Computed values

Compound & Symmetry & Case & Method & Remark & Result \\
\hline
TiHf2N2O3 & Amm2 & neutral vacant hafnium site (site 1 of 3), 48-atom cell & DFT-HSE06 & doubtful: two programs disagree under PBEsol & calculated largest spacing between adjacent energy levels near the Fermi level 1.990 eV; net spin magnetic moment per cell 4 μ_B; largest local spin magnetic moment μ_spin 1.506 μ_B \\
Ni3PdFe2Mn2 & P4/mmm & (110) surface plane, 7.5 Å film & DFT-r2SCAN & - & work function φ 4.50 eV \\
CuAu5Ca6 & Cmmm & neutral calcium-on-gold antisite (site 1 of 3), 36-atom cell & DFT-r2SCAN & - & average DOS within approximately ±0.4 eV of the Fermi level 0.616 states/eV per atom \\
CrTe2I & C2/m & free-standing 2D crystal, 1 layer & HISS & - & effective mass of electrons 0.63 m₀ \\
In6Mn3Zr & Pm & - & DFT-r2SCAN & - & average DOS within approximately ±0.4 eV of the Fermi level 0.506 states/eV per atom; spin polarization near the Fermi level -24.85 %; largest local spin magnetic moment μ_spin 4.153 μ_B; mixing enthalpy with respect to P4/m Mn2In3 and P4/m Zr2In3 -2.584 meV/atom \\
InTi3 & I4/mmm & - & r2SCAN+rVV10 & - & calculated band gap 0.00 eV \\
Mg2Pb3S3Se2 & R-3m & (11-20) surface, 8.0 Å film & DFT-r2SCAN & - & electron affinity 3.14 eV \\
V2Pd3S8 & P-3m1 & free-standing 2D crystal, 3 layers & r2SCAN+D3(BJ)-ATM & - & calculated band gap 1.33 eV \\